Computed values

PET-MAD-S 1.6 (machine-learned potential) predicts that MgZn2O3 (space group Cmc21) (+1.5% biaxial strain in the (001) plane) has a cell volume per atom of 12 Å³/atom.

DFT-PBE gives L12-ordered NiPd3 a bulk elastic modulus of 169 GPa.

DFT-PBE predicts that Na4Zn4AsP3 (space group P-43m, #215) (remark: doubtful: the gap is so narrow that the bands may be inverted) has a hole conductivity effective mass (directional harmonic mean) of 0.079 m₀.

DFT (LDA) gives TiSnSe4 (space group P3m1, #156) a cell volume per atom of 23 Å³/atom.

DFT-PBEsol gives Ta2S5 (space group Pbam, #55) (P = 3 GPa) an enthalpy with the Cmmm phase taken as zero of -50.12 meV per atom.

rSCAN gives Zn2PI (space group P3m1, #156) a formation energy per atom of -0.4 eV/atom.

DFT-PBEsol gives Sc2InAlN4 (space group R-3m, #166) a second-order elastic constant C13 of 102.9 GPa, a second-order elastic constant C33 of 422.8 GPa, a second-order elastic constant C44 of 107.1 GPa, a VRH Poisson's ratio of 0.257, a vL (polycrystal) of 8.280 km/s and a speed of sound (shear waves, polycrystal) of 4.736 km/s.

PET-MAD-S 1.6 (machine-learned potential) gives Zr2Ge2PI (space group P4mm, #99) a second-order elastic constant C44 of 26.13 GPa, a VRH Poisson's ratio of 0.179, a vL (polycrystal) of 3.925 km/s, a speed of sound (shear waves, polycrystal) of 2.455 km/s and a Debye temperature from elastic constants of 289.2 K.